DFT results

Task: estimate the revTPSS result for SiC (P63/mmc, #194).
Answer: electronic density of states near the Fermi level (within about 0.2 eV) 0.105 states/eV per atom and ΔE relative to the ZB phase 681.8 meV per atom

Task: estimate the optB88-vdW result for A15 Nb3Pt (Pm-3n, #223) ((001) biaxial strain, ε = -1%).
Answer: electronic density of states near the Fermi level (within about 0.2 eV) 1.232 states/eV per atom